{"formula": "Mg3CdHg2Te6", "sg": "Pm", "xc": "SevenNet-l3i5 (machine-learned potential)", "shear modulus (Hill average) [GPa]": 11.24, "Young's modulus (Hill average) [GPa]": 30.15, "Poisson's ratio (Hill average)": 0.342, "longitudinal speed of sound in a polycrystal [km/s]": 2.991, "transverse speed of sound in a polycrystal [km/s]": 1.467, "elastic Debye temperature [K]": 148.8}